At the DFT (r2SCAN) level, ordered Ga<sub>0.125</sub>Al<sub>0.875</sub>Sb (space group P3m1) shows a bulk modulus B of 55 GPa.
According to DFT (r2SCAN), MgGa<sub>2</sub>GeO<sub>6</sub> (space group R3) has a bulk modulus B of 213 GPa.
According to DFT (r2SCAN), TiWO<sub>4</sub> (titanium tungsten oxide) (space group P2<sub>1</sub>/c) has a bulk modulus B of 254 GPa.
According to DFT (r2SCAN), intermetallic Mg<sub>3</sub>Ni<sub>5</sub>Pt (space group R-3m) has a bulk modulus B of 143 GPa.
According to DFT (r2SCAN), Ga12O17S (space group Cm) has a bulk modulus B of 178 GPa.
According to DFT (r2SCAN), Be2GaPN4 (space group Pc) has a bulk modulus B of 220 GPa.
At the DFT (r2SCAN) level, K<sub>3</sub>Sc<sub>10</sub>S<sub>15</sub> (potassium scandium sulfide) (space group C2/m) shows a bulk modulus B of 49 GPa.
At the DFT (r2SCAN) level, TlLa<sub>4</sub>AlTiTa<sub>4</sub>O<sub>20</sub> (space group P-1) shows a bulk modulus B of 50 GPa.
According to r2SCAN+U+rVV10, Li<sub>2</sub>Ni<sub>6</sub>O<sub>7</sub> (lithium nickel oxide) (space group R-3m) has a bulk modulus B of 183 GPa.
At the DFT (r2SCAN) level, ordered Mg<sub>0.75</sub>Cd<sub>0.25</sub>S (space group P-43m) shows a bulk modulus B of 60 GPa.
According to DFT (r2SCAN), V15OsB16 (space group Pm) has a bulk modulus B of 293 GPa.
According to DFT (r2SCAN), Sc<sub>4</sub>Zr<sub>2</sub>C<sub>5</sub> (scandium zirconium carbide) (space group C2/m) has a bulk modulus B of 135 GPa.
According to r2SCAN+rVV10, LaCdPSe (space group P3m1) has a bulk modulus B of 62 GPa.
According to DFT (r2SCAN), SbB<sub>3</sub>O<sub>6</sub> (space group Pa-3) has a bulk modulus B of 12 GPa.
At the DFT (r2SCAN) level, ZrOs2Si2 (space group I4/mmm) shows a bulk modulus B of 222 GPa.
According to r2SCAN+rVV10, SbOF3 (space group P21/m) has a bulk modulus B of 32 GPa.
At the DFT (r2SCAN) level, LiAl<sub>7</sub>O<sub>2</sub>N<sub>6</sub> (space group P2/m) shows a bulk modulus B of 166 GPa.
According to DFT (r2SCAN), LaPtSb (lanthanum platinum antimonide) (space group F-43m) has a bulk modulus B of 92 GPa.
According to DFT (r2SCAN), intermetallic FePd (space group C2/m) has a bulk modulus B of 175 GPa.
At the DFT (PBEsol) level, intermetallic CaLa<sub>2</sub>Cu<sub>2</sub>Zn<sub>4</sub> (space group Cmmm) shows a bulk modulus B of 59 GPa.
At the DFT (r2SCAN) level, PdCr<sub>2</sub>O<sub>6</sub> (palladium chromium oxide) (space group P2/m) shows a bulk modulus B of 227 GPa.
At the DFT (r2SCAN) level, intermetallic Fe<sub>3</sub>Al<sub>13</sub> (space group R3c) shows a bulk modulus B of 127 GPa.
According to r2SCAN+rVV10, Ga<sub>2</sub>Al<sub>2</sub>Ge<sub>3</sub>SiSe<sub>4</sub> (space group R3m) has a bulk modulus B of 38 GPa.
According to DFT (r2SCAN), intermetallic Pt<sub>4</sub>CuAl (space group Cmmm) has a bulk modulus B of 235 GPa.
According to DFT (r2SCAN), Cd<sub>3</sub>In<sub>3</sub>As<sub>2</sub>PSe<sub>3</sub> (space group Pmm2) has a bulk modulus B of 56 GPa.
According to DFT (r2SCAN), intermetallic Ni<sub>8</sub>Zn<sub>3</sub>In<sub>3</sub>Sn<sub>10</sub> (space group R3m) has a bulk modulus B of 99 GPa.
According to r2SCAN+rVV10, AlAs (aluminum arsenide) (space group P6<sub>3</sub>) has a bulk modulus B of 73 GPa. Experimentally, AlAs (F-43m) has a bulk modulus of 78.1 GPa.
At the DFT (r2SCAN) level, Ta2Co2GeSi (space group P21/m) shows a bulk modulus B of 242 GPa.
At the DFT (PBEsol) level, Li<sub>2</sub>HfN<sub>2</sub> (lithium hafnium nitride) (space group P6<sub>3</sub>/mmc) shows a bulk modulus B of 132 GPa.
At the DFT (r2SCAN) level, KBaScMoO<sub>6</sub> (space group F-43m) shows a bulk modulus B of 157 GPa.
At the r2SCAN+rVV10 level, Ag<sub>2</sub>HgSiTe<sub>3</sub>Se (space group Cm) shows a bulk modulus B of 38 GPa.
According to DFT (r2SCAN), La<sub>2</sub>BC (space group C2/m) has a bulk modulus B of 34 GPa.